First-principles data

crystal; space group; case; theory; remark; result
gaseous SnMe3(iPr); -; name: isopropyltrimethyltin; ωB97M-V//ωB97X-D3(BJ); -; cation energy change on optimisation from the neutral molecule's geometry -0.97 eV
single Ta adatom on free-standing monolayer h-BN with one B monovacancy under 6% biaxial tensile strain; -; at its landing site; r2SCAN+rVV10; -; "Bader charge of Ta 1.62 e; Hirshfeld magnetic moment of Ta 0.00 μB; total spin moment of the cell 0 μB; shortest Ta-N distance 1.91 Å"
MgSiO3 with an amorphous structure; -; reaction Mg-O + H2O → Mg-OH + H-O of one molecule with one Mg-O bond, one site picked for a low TS, d(Mg–O) = 1.91 Å, CN(attacked Mg) = 5 O, CN(leaving O) = 1 Si + 2 Mg, angles to the bond at O = 88°, 170°; r2SCAN+rVV10; "this method missed its lab check on reaction energies; a learned potential made the glass; other bonds change too; the search is unsure in glasses with a metal; the attacked bond doesn't fully break"; E(product) − E(empty glass) − E(free molecule) -0.95 eV
third transition state in the aqueous cleavage of the Si-Si bond of Si(GeH3)2(OH)-SiH3 (a cluster model of SiGe) by OH⁻; -; "3 further explicit waters, etchant at 1 mol/L, associative path; at this point: H transfer"; ωB97M-V/SMD//B3LYP-D4; -; "q_IAO(central Si) 1.14 e; IAO charge q(Si) of the leaving atom -0.05 e"
reactant complex of the gas-phase ligand exchange NbH3Cp2 + Al(CH3)3 → NbH2(CH3)Cp2 + AlH(CH3)2; -; calculated as a singlet; ωB97X-D3(BJ); -; "separation of the aluminum and hydrogen atoms between which the reaction forms a bond 1.80 Å; Al–H Mayer BO (bond made in the reaction) 0.23"
the aqueous equilibrium [TaO(OH)3(H2O)2] + H2PO2⁻ + H⁺ ⇌ [Ta(H2PO2)(OH)4(H2O)] + H2O; -; ligand, in any protonation state: hypophosphite; PBE0-D3(BJ)/SMD//B3LYP-D4 with no outer waters and a literature proton hydration energy; not checked against measurements, and ωB97M-V/SMD's mean absolute error on binding constants is 8.1 log units; decimal logarithm of the equilibrium constant K at 25 °C 12.5
the gas-phase ion-pair formation e⁻ + CF3CHFCHF2 → CF3CHF⁻ + CHF2⁺ + e⁻; -; parent molecule: 1,1,1,2,3,3-hexafluoropropane; r2SCAN-D4//ωB97X-D3(BJ); not checked against measurements; minimum energy thermochemically required for the reaction at 0 K 11.06 eV
CaMgPb; Pnma; r2SCAN structure, axes b < a < c; HSE06; its Fermi surface is small, so slight doping could change this greatly; average Fermi velocity 2.86 ×10⁵ m/s
reaction SiN(C(CH3)(NCH(CH3)2))(CH(CH3)2)* → iPr-amd* + Si* on Ni/Si-terminated NiSi(111); -; iPr-amd: N,N'-diisopropylacetamidinate; RPBE//rev-vdW-DF2; not checked against measurements; ΔE of reaction with adsorbates at infinite separation 0.10 eV
SnAgLi2; F-43m; J ∥ [110] on (001), single crystal, Fuchs-Sondheimer-type diffuse surfaces with p = 0; r2SCAN + a Boltzmann size-effect model; "not checked against measurements; its bulk resistivity comes from a calculation that missed its lab check"; "295 K resistivity of a square nanowire, 5 nm × 5 nm cross-section 33.8 uOhm cm; 295 K resistivity of a square nanowire, 10 nm × 10 nm cross-section 21.1 uOhm cm; 295 K resistivity of a square nanowire, 20 nm × 20 nm cross-section 14.7 uOhm cm"
reaction SiBr* + H* → HBr* + Si* on Si-terminated TiSi(210) (axes b < c < a); -; -; rev-vdW-DF2; "this method missed its lab check; only an estimate, as no saddle converged"; E_TS − E_IS, with the reactants adsorbed separately as the initial state 1.20 eV
gas-phase dissociative ionization e⁻ + Zn(OH)(iPr-amd) → Zn(OH) + iPr-amd⁺ (rearranged) + 2 e⁻; -; iPr-amd: N,N'-diisopropylacetamidinato; r2SCAN-D4//ωB97X-D3(BJ); not checked against measurements; minimum energy thermochemically required for the reaction at 0 K 9.22 eV
interstitial H near the interface of HfO2/SiO2 on Si(110); -; 0.1 Å into the amorphous SiO2 from interface 3, the second interface of SiO2 with HfO2, bonded to 1 O at charge +1, bonded to 2 Hf at charge -1; HSE06; "one site in one model; this method missed its lab check"; effective correlation energy U_eff at charge state 0 -2.68 eV
gas-phase dissociative electron attachment e⁻ + ZnPh → Zn + Ph⁻; -; -; ωB97M-V//ωB97X-D3(BJ); not checked against measurements; minimum energy thermochemically required for the reaction at 0 K -0.09 eV
gas-phase dissociation BMeBr2⁺ → BMeBr⁺ + Br; -; -; ωB97M-V//ωB97X-D3(BJ); not checked against measurements; reaction energy for dissociation at 0 K 0.80 eV
amorphous indium gallium zinc oxide with an atomic ratio of In:Ga:Zn = 4:2:3; -; "O atom (bonded to 2 In and 2 Zn; 3.61 Å from the defect) at interstitial H (charge -1; as H on metal; nearest metals Zn at 1.6 Å, In at 2.1 Å, In at 2.9 Å, In at 3.0 Å and In at 3.1 Å)"; r²SCAN; "such values missed their lab check; a learned potential made the glass; usually not the lowest form at this charge"; "C_Q (e²qQ/h) of ¹⁷O 2.86 MHz; EFG asymmetry parameter η 0.78"
gaseous CF3NF2; -; name: pentafluoromethylamine; PBE0-D3(BJ)//ωB97X-D3(BJ); -; "IP_vert 12.37 eV; ionization energy (adiabatic) 11.03 eV"
InGaZnO4 in a low-density amorphous state at 5.53 g/cm³; -; "O atom (neighbours Ga at 1.83 Å (which has 4 O), Zn at 1.99 Å (4 O), In at 2.06 Å (4 O); 2.72 Å from the defect) at an O vacancy (charge +1; the missing O was bonded to 3 In; nearest metals In at 1.9 Å, In at 2.0 Å, In at 2.6 Å, Ga at 2.9 Å and In at 3.1 Å)"; r²SCAN; "a learned potential made the glass; this form is never the stable one in HSE06"; "site-projected s spin magnetisation (PAW sphere) 0.005 electrons; p-electron spin moment of the atom within its PAW sphere 0.079 electrons"
gas-phase reaction e + Nb(OH)4 → OH⁺ + Nb(OH)3 + 2e; -; -; B2GP-PLYP-D3(BJ)//ωB97X-D3(BJ); "not checked against measurements; a ground state's spin is unsure"; minimum energy thermochemically required for the reaction at 0 K 17.40 eV
HF on Si(111) terminated by one Cl atom per surface Si atom; -; molecularly adsorbed at 0.87 per nm²; r2SCAN+rVV10; -; "E_def(surface) 0.00 eV; adsorbate contribution to the deformation energy 0.01 eV; adsorbate-surface interaction energy relative to the deformed fragments -0.18 eV; nonlocal vdW term of the adsorption energy -0.05 eV; change in zero-point energy upon adsorption 0.03 eV; highest harmonic vibrational frequency of the adsorbate 3995 cm-1"
perovskite SrTiO3 with 1 Al_Ti and 1 Nb_Ti substitutions in 8 formula units; -; most favorable arrangement found, cell and ions relaxed, space group Pm, pseudo-cubic axes with a ≤ b ≤ c, monodomain fixed-strain response at 0 K; LDA; "the same calculation in r2SCAN+rVV10 missed its lab check; functionals disagree over twofold along one direction; the cell is polar, so this may be a frozen ferroelectric's response; omits the quantum motion that keeps real SrTiO3 non-polar"; "directionally averaged static relative permittivity ε_r 175; static ε_r (E ∥ a) 168; total (electronic + ionic) dielectric constant along b 170; c-axis static κ 187"
Rh(CH3C(O)CHC(CH2)O)(acac) adsorbed on Rh(211); -; acac: acetylacetonate; r2SCAN+rVV10//rev-vdW-DF2; "the same calculation in rev-vdW-DF2 missed its lab check; the slab's lower magnetic state isn't used"; formation energy (reference phases: Rh(s), CH4(g), H2O(g), H2(g)) 8.80 eV
Mo(NH)Cl3/β-Mo2N(001) (mixed Mo/N termination); -; -; r2SCAN+rVV10//rev-vdW-DF2; "the same calculation in rev-vdW-DF2 missed its lab check; the program warned about an electronic state"; formation energy (reference phases: Mo(s), HCl(g), NH3(g), H2(g)) -5.88 eV
amorphous Al2O3/amorphous InGaZn4O7 heterostructure; -; "O atom (bonded to 1 H at 0.97 Å, 1 Al at 1.80 Å and 1 Zn at 2.01 Å; bonded to the added H; 0.1 Å into the amorphous InGaZn4O7 from the interface) at C on O's site with added H (charge 0; spin moment 1 μB; 1.4 Å into the amorphous InGaZn4O7 from the interface) in a stack"; PBEsol ΔSCF on HSE06 geometries; "atoms' shifts narrowly missed their lab check; one small model of the interface; the mean of any spin-split line; includes a wider rearrangement of the stack; a lower structure may be missing"; O 1s binding energy shift relative to the average inside the defect-free amorphous InGaZn4O7 2.15 eV